DFT results

O2 on (110)-oriented tantalum with an oxygen adlayer of 1/4 monolayer was studied in HSE06, where its dissociation barrier of O2 equals 0.059 eV, its E_ads(O2, dissociative) equals -9.50 eV and its work function before O2 adsorption equals 4.47 eV.

O2 on monolayer ruthenium supported on platinum (111) with 1/4 monolayer of adsorbed oxygen was studied in the mean of r2SCAN and BEEF-vdW, where its dissociation barrier of O2 equals 0.00 eV and its E_ads(O2, dissociative) equals -4.97 eV.

the Sb dopant occupying Si site 1 in plane 1 of an amorphous Ti0.50Si0.50 contact to Si (2 Ti and 3 Si nearest neighbors, sample 15) was studied in PET-MAD (a learned potential, unrelaxed), where its segregation energy with respect to a bulk site equals -0.186 eV.

Within PET-MAD (a learned potential), a (10-11) ruthenium grain boundary with the atom at the spacious site removed is found to have an average segregation energy per defect of 0.332 eV, a grain boundary energy (GBE) of 3.54 J m-2 and an excess volume per unit grain boundary area of 0.931 Å.